| compound | symmetry | functional | interband ε2 (3 eV) | interband ε2 (5 eV) |
|---|---|---|---|---|
| AuPt₃Y₄ | Pmm2 | r2SCAN | 11 | 7.4 |